Computed values

compound & case & method & remark & result \\
\hline
NH$_{2}$/NH-terminated β-Si$_{3}$N$_{4}$(0001) (6.0 NH$_{2}$ nm⁻², 6.0 NH nm⁻²) & reaction N-WCl4* + N2H4 → N-WCl3(NHNH2)* + HCl (co-reactant's ligand exchange; following N-H* + WCl5 → N-WCl4* + HCl; the grafted W is bonded to one N of the surface; one surface proton has also moved), surface cell area 1.50 nm² & ωB97M-V//r2SCAN+rVV10 & not checked against measurements & adsorption energy of the reactant before it reacts (negative values mean binding) -1.09 eV; E$_{rxn}$ (separated products vs. separated reactants) 0.57 eV; best-site reaction energy including product desorption, from separated reactants to separated products (best of the sites found) 0.45 eV; E(adsorbed products) − E(separated reactants), before desorption 0.19 eV; energy required to desorb the gaseous product 0.37 eV \\
hydroxylated hexagonal La$_{2}$O$_{3}$(0001) with a surface OH concentration of 10.0 × 10¹⁴ cm⁻² & reaction OH* + NH3 → NH2* + H2O (surface group's replacement), surface cell area 1.20 nm² & rev-vdW-DF2//r2SCAN+rVV10 & not checked against measurements & adsorption energy of the reactant before it reacts (negative values mean binding) -0.52 eV; best-site reaction energy including product desorption, from separated reactants to separated products (best of the sites found) 0.89 eV \\
clean InP (110) facet & reaction GaCl3(g) → GaCl2* + Cl* (dissociative adsorption; GaCl2 goes to the P atom and Cl to the In atom) at two bonded surface atoms (bare In and bare P), surface cell area 1.47 nm² & ωB97M-V//r2SCAN+rVV10 & not checked against measurements & adsorption energy of the reactant before it reacts (negative values mean binding) -2.54 eV; reaction energy relative to the separated reactants -1.99 eV \\
otherwise uncovered (10-10) surface of InN & reaction GeH4(g) + NH2* → NH(GeH3)* + H2(g) (exchange with a surface group; the two bonds swap partners) at a surface In atom, H adsorbed on a neighbouring N atom, 1.61 nm² slab cell & HSE06-D3(BJ)//r2SCAN+rVV10 & not checked against measurements; the surface rearranged as it relaxed & adsorption energy of the reactant before it reacts (negative values mean binding) -0.54 eV; E$_{rxn}$ (separated products vs. separated reactants) 0.02 eV; E(adsorbed products) − E(separated reactants), before desorption -0.16 eV; energy required to desorb the gaseous product 0.18 eV \\
2×1-reconstructed Ge(001), otherwise Cl-terminated & reaction SiH3Cl(g) → SiH3* + Cl* (dissociative adsorption) at the two atoms of one dimer (bare Ge and bare Ge), surface cell area 2.56 nm² & r2SCAN+rVV10 & not checked against measurements & adsorption energy of the reactant before it reacts (negative values mean binding) -0.72 eV; reaction energy relative to the separated reactants -1.57 eV \\
hydroxylated α-Al$_{2}$O$_{3}$(0001), with 15.3 bridging OH per nm² & reaction O-H* + Cu(hfac)(vtms) → O-Cu(vtms)* + Hhfac (first ligand exchange; vtms = vinyltrimethylsilane), 1.37 nm² surface cell & RPBE//r2SCAN+rVV10 & not checked against measurements & ΔE$_{ads}$ of the pre-reaction complex (negative when bound) 0.73 eV; energy of reaction ΔE$_{r}$ (reactants and products both separated) 1.29 eV; final-state energy with the by-product desorbed, referenced to the isolated reactants (best site found) 1.15 eV; energy of reaction with all products still adsorbed, relative to the isolated reactants 1.95 eV; ΔE$_{des}$ (gaseous product) -0.66 eV \\
hydroxylated β-Ga$_{2}$O$_{3}$(010) with 5.8 terminal and 5.8 bridging OH/nm² & reaction O-GaMe2* + H2O2 → O-GaMe(OMe)* + H2O (oxidant's insertion; following O-H* + GaMe3 → O-GaMe2* + CH4; the grafted Ga is bonded to one O and one OH of the surface), surface cell area 1.37 nm² & RPBE//r2SCAN+rVV10 & not checked against measurements & adsorption energy of the reactant before it reacts (negative values mean binding) -0.16 eV; E$_{rxn}$ (separated products vs. separated reactants) -3.43 eV; best-site reaction energy including product desorption, from separated reactants to separated products (best of the sites found) -3.57 eV; E(adsorbed products) − E(separated reactants), before desorption -3.46 eV; energy required to desorb the gaseous product 0.03 eV \\
α-cristobalite SiO$_{2}$(101) slab with 4.9 single Si–OH groups per square nanometer of surface & reaction O-Sn(OMe)3* + NH3 → O-Sn(NH2)(OMe)2* + MeOH (co-reactant's ligand exchange; following O-H* + Sn(OMe)4 → O-Sn(OMe)3* + MeOH; the grafted Sn is bonded to one O and one OH of the surface), 1.63 nm² surface cell & r2SCAN+rVV10 & not checked against measurements & ΔE$_{ads}$ of the pre-reaction complex (negative when bound) -1.18 eV; energy of reaction ΔE$_{r}$ (reactants and products both separated) 0.51 eV; final-state energy with the by-product desorbed, referenced to the isolated reactants (best site found) 0.15 eV; energy of reaction with all products still adsorbed, relative to the isolated reactants -0.52 eV; ΔE$_{des}$ (gaseous product) 1.03 eV \\
otherwise clean GaN(11-20) & reaction N2H4(g) + H* → N2H3* + H2(g) (exchange with a surface group; the molecule's H atom bonds to the surface group's H atom, and the rest of the molecule stays on the surface) at a surface Ga atom, 1.14 nm² cell & RPBE//r2SCAN+rVV10 & not checked against measurements & ΔE$_{ads}$ of the pre-reaction complex (negative when bound) -1.18 eV; energy of reaction ΔE$_{r}$ (reactants and products both separated) -0.06 eV; energy of reaction with all products still adsorbed, relative to the isolated reactants 0.02 eV; ΔE$_{des}$ (gaseous product) -0.08 eV \\
β-ZrF$_{4}$(100) decorated with a single ZrF$_{4}$ unit & ligand transfer F* + SOCl2 → Cl* + SOFCl, which hands Cl to the added Zr atom (originally bonded to 6 F), surface unit cell of 1.54 nm² & ωB97M-V//r2SCAN+rVV10 & not checked against measurements & ΔE$_{ads}$ before reaction (negative if bound) -1.11 eV; reaction energy at infinite separation of both reactants and products 0.14 eV; energy of the adsorbed products relative to the separated reactants, before desorption -0.24 eV; E$_{des}$(product) 0.38 eV \\
2×1-reconstructed Si(001), otherwise H-terminated & reaction SiF4(g) → SiF3* + F* (dissociative adsorption) at neighbouring atoms of two dimers in one row (bare Si and bare Si), surface cell area 2.36 nm² & RPBE//r2SCAN+rVV10 & not checked against measurements & adsorption energy of the reactant before it reacts (negative values mean binding) 0.19 eV; reaction energy relative to the separated reactants -1.69 eV \\
a-Si$_{2}$N$_{2}$O (1.7 NH$_{2}$ nm⁻², 3.4 OH nm⁻², 3.4 NH nm⁻²) & etch step (*N)(*O)2Si(NH2) + HF(g) → (*O)2SiF(NH2) + *NH (HF breaking the Si-N back bond), reacting Si: initial d(Si-O) = 1.63, 1.64 Å, d(Si-N) = 1.71, 1.72 Å, 1.72 Å bond broken, 1.18 nm² supercell & rev-vdW-DF2//r2SCAN+rVV10 & not checked against measurements; one patch of a glass that a learned potential made; one site of one small amorphous model; the surface is metastable, as it has a lower form & ΔE$_{ads}$ prior to reaction (< 0 when bound) -0.94 eV \\